Calculated properties

According to r2SCAN + Landauer transport, the Σ37 (610)[001] symmetric tilt grain boundary in CsCl-type RhAl (remark: this method missed its lab check on pure metals' clean boundaries) has a specific resistance (resistance × area) of 2.01 fΩ m², an electron reflection coefficient R (mean) of 48.3 % and a Landauer G/A of 0.2402 ×10¹⁵ S/m².

According to transition-state theory on optB88-vdW//r2SCAN+rVV10, the reaction Ru(tmm)(CO)3 → Ru(tmm)(CO)2* + CO* (Ru(tmm)(CO)3 = tricarbonyl(trimethylenemethane)ruthenium) at a full inhibitor layer of benzenethiol (bound by PhSH → C6H5S* + ½ H2; 2.8 per nm²), less one molecule per cell, on bare TiN(100) (1.78 nm² cell, gas at 10 Pa) (remark: not checked against measurements; a spectator ligand has slipped on or left its metal; an unconfirmed saddle; its electronic state is in doubt; the product can fall back, so it assumes a further step that takes 1 s; with estimated vibrations) has a log10 of the site-normalized net reaction rate in s⁻¹ at 150 °C, with competing channels neglected of -5.7, a log10 of the site-normalized net reaction rate in s⁻¹ at 250 °C, with competing channels neglected of -5.2 and a log10 of the site-normalized net reaction rate in s⁻¹ at 350 °C, with competing channels neglected of -6.1.

At the ωB97X-D3(BJ) level, gaseous Al(SH)2 (name: bis(sulfanyl)aluminium) shows a zero-point energy EZP of 0.521 eV, a lowest harmonic vibrational frequency of 127 cm^-1 and a highest harmonic frequency ω_max of 2752 cm^-1.

According to HISS, O_i in a-InGaZnO4 (quench rate 3 K/ps) (at a site where it rests at charge 0 as a peroxide ion, with O bonded to Ga at 1.98 Å, In at 2.39 Å, In at 2.48 Å, and O bonded to Zn at 2.09 Å, Zn at 2.12 Å, Ga at 2.13 Å) (remark: a learned potential made the glass; not checked against measurements, and a related check on crystals missed; a single hole may be bound too weakly; one site in one model) has a (0/−) CTL below the CBM of 0.66 eV and a (0/−) CTL above the VBM of 2.93 eV.

At the transition-state theory with Eckart tunneling on r2SCAN-D4//ωB97X-D3(BJ) level, the gas-phase addition pathway from Ta((CH3)3CN)(N(CH3)2)3 + H2O to Ta((CH3)3CNH)(N(CH3)2)3(OH) (remark: not checked against measurements; may be far slower at low pressure) shows a log₁₀[k∞(100 °C)/(cm³ molec⁻¹ s⁻¹)] of -13.7, a log₁₀[k∞(200 °C)/(cm³ molec⁻¹ s⁻¹)] of -13.6, a log₁₀[k∞(300 °C)/(cm³ molec⁻¹ s⁻¹)] of -13.5 and a log₁₀[k∞(400 °C)/(cm³ molec⁻¹ s⁻¹)] of -13.4.

At the ωB97X-D3(BJ) level, gaseous Ni(OAc)2⁺ (doublet, cation of: bis(acetato)nickel) shows a Hirshfeld atomic charge of Ni of 0.65 e, a Hirshfeld charge on each acetato ligand of 0.18 e, a Hirshfeld spin population on the Ni atom of 1.06 and a Hirshfeld spin population on each acetato ligand of -0.03.

At the HSE06-D3(BJ)//r2SCAN+rVV10 level, the etch step (*Si)(*SiH)2SiF + F2(g) → (*Si)(*SiH)SiF2 + *SiHF (F2 breaking the Si-Si chain bond) on Si(110) surface with each topmost Si atom bonded to one H atom (A_cell = 1.25 nm²) (remark: not checked against measurements; the molecule's second half may instead land elsewhere or escape) shows an E(product) − E(separated reactants) of -6.82 eV.

According to LC-ωPBE-D3(BJ)/SMD//B3LYP-D4, the aqueous cleavage of the Si-N bond of Si(NH2)3-NHCH3 (a cluster model of SiCN) by acid hydrolysis with H3O⁺ (3 further explicit waters, etchant at 1 mol/L, associative path) (remark: this method missed its lab check) has a ΔG of the product complex vs. separated reactants (25 °C) of -136.9 kJ/mol.